Simulation summary

the reaction Rh(CH2CHCH2)3* + H* → Rh(CH2CHCH2)2* + CH3CHCH2* on Rh(211) precovered with 11.2 H per nm², 1.78 nm² cell / harmonic transition-state theory on optB88-vdW//rev-vdW-DF2 (remark: the same calculation in rev-vdW-DF2 missed its lab check on clean surfaces' barriers; a lower path, on which other bonds change too, may exist; the barrier may be too low, as DFT didn't follow the whole path; may be too fast, as any rise to the separated fragments isn't counted) / log10 of the forward rate constant in s⁻¹ at 200 °C, per site at unit coverages 9.7 / log10 of the forward rate constant in s⁻¹ at 300 °C, per site at unit coverages 10.5 / log10 of the forward rate constant in s⁻¹ at 400 °C, per site at unit coverages 11.1
CH₂NH₂(ads) → CH₂NH(ads) + H(ads) on Al/Cu-terminated η2-CuAl(001) in the b < c < a axis setting / harmonic transition-state theory on RPBE//rev-vdW-DF2 / log10 of the forward rate constant in s⁻¹ at 200 °C 2.0 / log10 of the forward rate constant in s⁻¹ at 300 °C 4.0 / log10 of the forward rate constant in s⁻¹ at 400 °C 5.4 / log10(k_rev/s⁻¹) at 300 °C, per site at unit coverages 5.2
reaction HfHCpCl* → HfHCl* + (Cp)* on Hf/N-terminated HfN(100) / harmonic transition-state theory on optB88-vdW//rev-vdW-DF2 (remark: the same calculation in rev-vdW-DF2 missed its lab check on barriers; close to its periodic image, so may depend on the cell's size; a much lower path may exist; DFT didn't follow the whole path) / log10 of the forward rate constant in s⁻¹ at 200 °C -1.5 / log10 of the forward rate constant in s⁻¹ at 300 °C 1.1 / log10 of the forward rate constant in s⁻¹ at 400 °C 2.9 / log10(k_rev/s⁻¹) at 300 °C, per site at unit coverages 6.7
dissociation of adsorbed O₂ into 2 O adatoms on Ru(0001) with CO preadsorbed at 9.8 nm⁻², A = 1.02 nm² / harmonic transition-state theory on r2SCAN+rVV10//rev-vdW-DF2 (remark: the same calculation in rev-vdW-DF2 missed its lab check on clean surfaces' barriers) / log10 of the forward rate constant in s⁻¹ at 200 °C 11.6 / log10 of the forward rate constant in s⁻¹ at 300 °C 11.8 / log10 of the forward rate constant in s⁻¹ at 400 °C 12.0 / log10(k_rev/s⁻¹) at 300 °C, per site at unit coverages -18.1